{"compound": "ordered Sn0.5Ge0.5", "space_group": "P-6m2", "system": "neutral point defect V_Sn (site 2 of 3), supercell of 36 atoms, under germanium-rich conditions", "method": "SevenNet-l3i5 (machine-learned potential)", "remark": "doubtful: a label or description may not fit the structure that was computed", "ΔEf [eV]": 1.3}
{"compound": "intermetallic Sr2Au3Ga", "space_group": "Pmm2", "system": "neutral point defect V_Au (next to 3 Au), 24-site supercell, all Δμ = 0 relative to the elemental phases", "method": "mBEEF", "remark": "doubtful: it includes the strain energy of another functional's geometry", "ΔEf [eV]": 1.2}
{"compound": "TiMo3S6Se2", "space_group": "Pmm2", "system": "neutral point defect V_S (next to 2 Mo and 1 Ti), 24-site supercell, all Δμ = 0 relative to the elemental phases", "method": "rVV10", "ΔEf [eV]": 2.4}
{"compound": "Cs2LuAgCl6 (cesium lutetium silver chloride)", "space_group": "Fm-3m", "system": "neutral point defect Cs_Ag, 40-site supercell, all Δμ = 0 relative to the elemental phases", "method": "MS0", "remark": "doubtful: it includes the strain energy of another functional's geometry", "ΔEf [eV]": -1.8}
{"compound": "HfPt3S2Se6", "space_group": "Cm", "system": "neutral point defect V_Se (site 4 of 6), 24-site supercell, all Δμ = 0 relative to the elemental phases", "method": "r2SCAN+D3(BJ)", "ΔEf [eV]": 2.2}
{"compound": "MgCd2Zn3Te6 (magnesium cadmium zinc telluride)", "space_group": "Pmm2", "system": "neutral point defect V_Zn (site 3 of 3), 24-site supercell, all Δμ = 0 relative to the elemental phases", "method": "DFT (PBEsol)", "ΔEf [eV]": 2.5}
{"compound": "Mo3ReS4Se4", "space_group": "Pmm2", "system": "neutral H interstitial, 24-atom cell, from the pure elements", "method": "r2SCAN+D3(BJ)", "ΔEf [eV]": 1.4}
{"compound": "SrPd3CuB (strontium palladium copper boride)", "space_group": "P6/mmm", "system": "neutral point defect V_Pd, 36-site supercell, all Δμ = 0 relative to the elemental phases", "method": "DFT-LDA", "remark": "doubtful: it includes the strain energy of another functional's geometry", "ΔEf [eV]": 2.6}